Calculated properties

## GaZrPt$_2$ in P6$_3$/mmc
GGA-PBE results
enthalpy of formation: -0.99 eV per atom

## RbCrF4 in P4/mbm
r²SCAN+rVV10 results
enthalpy of formation: -3.18 eV per atom

## Li$_3$PO$_4$ (lithium phosphate) in I$\bar{4}$2m
r²SCAN0 results
enthalpy of formation: -2.62 eV per atom
measured: Li3PO4 (phase not stated): formation enthalpy = -2095.8 kJ/mol (298.15 K)

## Pd$_5$Rh$_2$Ru in R$\bar{3}$m
GGA-PBE results
enthalpy of formation: 0.01 eV per atom

## Ga$_6$FeMo in P4$_1$2$_1$2
r²SCAN results
enthalpy of formation: -0.05 eV per atom

## RbTiC$_2$O$_6$ in P$\bar{4}$n2
r²SCAN+rVV10 results
enthalpy of formation: -1.99 eV per atom

## C$_2$H$_{11}$P$_2$O$_2$N in P1
r²SCAN+D4 results
enthalpy of formation: -0.45 eV per atom

## Cs2MgTi5O12 in C2
r²SCAN+rVV10 results
enthalpy of formation: -3.20 eV per atom

## Mg$_2$SiS$_4$ in Pnma
r²SCAN results
enthalpy of formation: -1.22 eV per atom

## TaIrRbO$_6$ in Imm2
r²SCAN+rVV10 results
enthalpy of formation: -1.92 eV per atom

## LaK$_2$IO$_6$ in Fm$\bar{3}$m
r²SCAN results
enthalpy of formation: -1.89 eV per atom

## Al$_3$Ir$_3$Ge$_4$ in Im$\bar{3}$m
GGA-PBE results
enthalpy of formation: -0.48 eV per atom